formula; symmetry; theory; remark; mixing energy relative to Al2Se5 and Al2Te5 in the I4/m structure [meV/atom]
Al2Te3Se2; Cm; r2SCANh; doubtful: it includes the strain energy of another functional's geometry; 76.04